Ti0.5Sn0.5S2 (Fd-3m), random alloy by HSE06 hybrid DFT → calculated electronic band gap 1.27 eV
monoclinic CdICl (P2$_{1}$/m, no. 11) by r2SCAN+rVV10 → E$_{f}$ -1.05 eV per atom
half-Heusler RuTaSb, substitutional N impurity at the Sb site (NSb), in the growth regime where the defect forms most readily by r2SCAN with HSE06 band edges (remark: further charges may be stable) → formation energy ΔE$_{f}$ with the Fermi level at the center of the bandgap 6.56 eV
Mg3NiO4 (Pm-3m), (100) surface, ending in Mg2O2 over MgNiO2, from the bulk band edges by HSE06 hybrid DFT → electron affinity χ 0.58 eV
YHg2 (P6/mmm), (10-11) surface, ending in Hg over Y by r2SCAN meta-GGA → γ$_{surf}$ 0.84 J m⁻²
C14H14MnN10 (P21/c), (100) surface, ending in N over N, N (out of HN) and Mn and, on the other side, ending in H (out of HN) over C, N, H, C, C, H, H, C, C, H, C, C, H, H, N, N, H, H, C, C, H, C, C, H, H, C, C, H, N, C, N, N, HN and Mn by r2SCAN+rVV10 → surface energy averaged over both terminations 0.29 J m⁻², energy of occupied surface states above the valence band maximum 0.39 eV, isotropic part of the mean tensile surface stress 0.3 N/m
ZrO2 (P42/nmc), Co on Zr's site by HSE06 hybrid DFT (remark: further charges may be stable) → emission linewidth at 300 K for electron capture by the -1 charge state 0.70 eV
tetragonal ordered Sr$_{0.5}$Ca$_{0.5}$Se (P4/nmm, no. 129), H interstitial defect (H$_{\mathrm{i}}$) by r2SCAN+rVV10 with HSE06 band edges → emission linewidth at 300 K for electron capture by the 0 charge state 0.49 eV